Computed values

| formula | symmetry | functional | remark | computed electronic band gap [eV] |
|---|---|---|---|---|
| BiSb3SeTe5 | R3m | PBE+D3 | doubtful: the gap is so narrow that the bands may be crossed or inverted | 0.11 |
| monoclinic ordered Ge0.25Si0.75O2 | C2 | HSE06@PBE | - | 6.74 |